Computed values

With r2SCAN with HSE06 band edges, we obtain for ScGa3 on Si(111) (remark: this method failed its lab check) an n-type Schottky barrier of 0.49 eV and a p-type Schottky barrier of 0.63 eV.
Calculations on TiAl(101) on MgO(110) (rock salt structure) with r2SCAN+rVV10 with HSE06 band edges yield an n-type Schottky barrier of 2.15 eV.